Computed values

| Crystal | Symmetry | System | Functional | Remark | Result |
|---|---|---|---|---|---|
| bare Mo(110) | - | N atom (bonded to 3 C, and to Mo of the surface) of intact adsorbed NMe3, coverage 0.89 per nm² | PBEsol ΔSCF on r2SCAN+rVV10 geometries | not checked against measurements | core-level N 1s binding-energy shift (relative to N bonded to 3 C in gaseous NMe3, after adding the adsorbate-free surface's work function) 0.28 eV |
| tetragonal tungsten silicide (WSi2) | I4/mmm | randomly distributed substitutional Ge on Si sites, Si-site fraction 18%, overall site fraction 12.2/100 | GGA-PBEsol | - | rms displacement u_rms of atoms from their lattice sites 0.03 angstrom; largest principal strain against the perfect crystal at equal volume (in any cell, uncertain by up to 2 points) 0.2 % |